Computed values

With HSE06 on r2SCAN geometries, we obtain for MgZnO2 (Pmc21) with W on 6.25% of the Zn sites (1.3×10²¹ cm⁻³) (ordered alloy, periodic array of neutral dopants, at the undoped r2SCAN lattice, site symmetry 1, no spin-orbit coupling) (remark: not checked against measurements; another form is close in energy, and other methods may prefer it) a calculated mean energy of the minority-spin W d level in the gap (above the valence band edge) of 2.80 eV, a calculated bottom of the minority-spin W d level in the gap (above the valence band edge) of 2.78 eV, a calculated top of the minority-spin W d level in the gap (above the valence band edge) of 2.85 eV, a filling of the minority-spin W d level in the gap of 100 % and a share on W of the minority-spin W d level in the gap of 26 %.